Simulation summary

HfVAs [Pnma], (001) surface
functional: r²SCAN
specific surface energy: 2.06 J/m²

CuPt-ordered Ga2AsP, (01-18)-oriented surface
functional: r²SCAN
specific surface energy: 0.80 J/m²

KZnInSe3 [Cmcm], (110) surface
functional: r²SCAN
specific surface energy: 0.31 J/m²

MgCd2ZnS4 [#121], (102)-oriented surface
functional: r2SCAN+rVV10
specific surface energy: 0.64 J/m²

Ba8Sr8ZrTi15O48 [I4mm], (001) surface
functional: r²SCAN
remark: may be polar
specific surface energy: 1.23 J/m²

NbW2MoB4 [Amm2], (211) surface
functional: r²SCAN
specific surface energy: 2.72 J/m²

La6Pt2N [#14], (101)-oriented surface
functional: r²SCAN
remark: perhaps lowered by a distortion
specific surface energy: 0.81 J/m²

ZrTi3N4 [#166], (01-15)-oriented surface
functional: r²SCAN
specific surface energy: 1.84 J/m²

HgZn3Se4 [P-43m], (210) surface
functional: r2SCAN+rVV10
specific surface energy: 0.54 J/m²

Sr15ZnCo8Nb8O48 [#1], (100)-oriented surface, spin-restricted
functional: r2SCAN+U
remark: may be polar
specific surface energy: 1.42 J/m²

beta′-MoO3 [P21/c], (10-1) surface
functional: r2SCAN+U+rVV10
specific surface energy: 0.53 J/m²

Tc3Pd [#194], (11-20)-oriented surface
functional: r²SCAN
specific surface energy: 2.76 J/m²

TlHo3Te2 [#71], (010)-oriented surface
functional: r2SCAN+rVV10
specific surface energy: 0.77 J/m²

Mn6Co5Ge [#44], (010)-oriented surface
functional: r²SCAN
specific surface energy: 1.99 J/m²

HfTi2N [#194], (20-23)-oriented surface
functional: r²SCAN
specific surface energy: 2.11 J/m²

tetragonal LaVO4 [I41/amd], (100) surface
functional: r²SCAN
specific surface energy: 0.52 J/m²